According to PBEsol ΔSCF on r2SCAN+rVV10 geometries, a surface Ge atom (bonded to 3 Ge, and to Si of the adsorbate; 0.1 Å above the adsorbate-free surface's top heavy atom) beside the adsorbed product of the step Ge-H* + SiH(NMe2)3 → Ge-SiH(NMe2)2* + HNMe2 on dimerized Ge(100) (2×1) with a monolayer of H, one on each dimer atom (θ = 0.78 nm⁻²) (remark: its lab check passed, but had no case like this; a 3p hole stands in for the 3d one; the product may have lower forms) has an E$_{B}$(Ge 3d5/2) (adsorbate-free surface E$_{vac}$ = 0, calibrated to one experimental line) of 33.57 eV and a Ge 3d5/2 chemical shift referenced to the substrate's own Ge 3d5/2 line of -0.13 eV.